crystal	symmetry	theory	reaction free energy of the OH* → O* step [eV]	OH adsorption free energy [eV]	absolute difference between 1.6 eV and the free energy change of the OH-to-O step [eV]
Ba6Zn2MnHfMo2O18	Immm	r2SCAN+U	2.06	2.34	0.46
Ge₂VO₆	Cmmm, No. 65	r2SCAN+U	0.69	0.56	0.91